Compound; Symmetry; System; Method; Remark; Result
the aqueous conversion of [InF4(H2O)2]⁻ (octahedral, singlet) to [InF4(H2O)]⁻ (trigonal bipyramidal, singlet); -; balanced by liquid water; r2SCAN-D4/SMD//B3LYP-D4 with no outer waters; not checked against measurements; standard Gibbs free energy change at 25 °C 13.9 kJ/mol
baddeleyite (ZrO2); -; H in an interstitial position adjacent to substitutional Cl on the O site (H_i–Cl_O), ground-state structure at each charge state q; HSE06 hybrid DFT; not checked against measurements; "trap level Et − Ev (2+/0) 3.84 eV; pressure derivative of the (+2/0) level position above the valence-band maximum -1 meV/GPa; pressure coefficient of the energy separation from the (+2/0) level up to the CBM -2 meV/GPa"
beta-Si3N4; P6_3/m; N-on-Si antisite (N_Si), total spin moment of 1 μB in the 0 charge state and 0 μB in the -1 charge state, with a metastable structure in the 0 charge state; HSE06 hybrid DFT; -; "trap level Et − Ev (0/1-) 1.69 eV; trap depth Ec − Et (0/1-) 4.08 eV"
gaseous Cu(OOH); -; -; ωB97X-D3(BJ); -; dipole moment μ 4.51 D
vacancy of oxygen at the 180-degree domain wall on (110) in polar orthorhombic (Pca21) HfO2; -; with the tetragonal pattern reversed and the polar layers in register, charge 0, defect at (0.25, 0.75, 0.25) of the non-polar parent's cell, 3-fold O site, one defect per 73 Å² of wall, wall moving with oxygen crossing the cation plane; HSE06 on r2SCAN+rVV10 geometries; "not checked against measurements; depends on the cell's width"; "energy barrier for the DW to step through the point defect, easy direction of motion 0.285 eV; ΔE‡ of the domain-wall step through the defect, harder direction 0.555 eV; largest overall uphill energy for the domain wall to get past the defect, easier of the two directions 0.633 eV; overall barrier to wall passage through the defect, higher-barrier direction 0.646 eV; domain-wall motion barrier without the defect, for the same wall area 0.308 eV"
A15 SnTa3; -; DFT-r2SCAN optimised crystal structure; PBEsol + Boltzmann transport with a constant mean free path; the same calculation in r2SCAN missed its lab check; "apparent charge-carrier density from the modulus of the mean Hall constant at 295 K 2.09 ×10²² cm⁻³; ratio of Hall mobility to mean free path (in nm) at 295 K 2.88 cm² V⁻¹ s⁻¹"
gas-phase dissociation SnMe2I → SnMeI + CH3; -; -; ωB97M-V//ωB97X-D3(BJ); not checked against measurements; bond dissociation energy at 0 K 1.42 eV
amorphous gallium-zinc oxide (2:1 Ga:Zn); -; O atom (bonded to 2 Ga and 1 Zn at 1.83 to 1.93 Å), pristine, quenched model 1; HSE06 on r2SCAN geometries; "such values missed their lab check; a learned potential made the glass"; ¹⁷O NMR quadrupolar coupling parameter C_Q 4.95 MHz
Pt_Si in PtSi(011) (Si termination, depth 5.1 Å); -; indexed with b < a < c; BEEF-vdW on rescaled rev-vdW-DF2 geometries; the same calculation in rev-vdW-DF2 missed its lab check on pure metals; formation energy of substitutional Pt on the Si site (referenced to the elemental solids) 1.00 eV
perovskite-type BaTiO3; -; (001) epitaxial film at a biaxial misfit strain of -3%, P4mm phase, pseudocubic axes chosen so that a ≤ b; DFT (PBEsol); "not checked against measurements; the cell is polar, so this may be a frozen ferroelectric's response"; formal-charge ionic polarization 31.7 μC/cm2
a 4-atom W cluster on Ti(0001); -; unreacted with the surface; r2SCAN+rVV10; "this method missed its lab check; the slab's magnetism may be an artefact"; energy of the heaped or upright form less the flat-lying form 1.57 eV
Co(CO)3(NO) adsorbate on a distorted, bare cubic TaN(100) slab; -; molecular adsorption, coverage 0.65 nm⁻²; r2SCAN+rVV10; "a lower magnetic state wasn't used; distant slab atoms move, so it may depend on the cell's size; the thin slab distorts; the surface is metastable, as it has a lower form"; "shortest C_ads–Ta_surf bond distance 2.20 Å; shortest O_ads–Ta_surf bond distance 1.92 Å; shortest N_ads–Ta_surf bond distance 1.93 Å; largest change in d(N–O) from the free to the adsorbed molecule 0.322 Å; largest change in d(Co–N) from the free to the adsorbed molecule 0.294 Å; largest change in d(C–O) from the free to the adsorbed molecule 0.118 Å"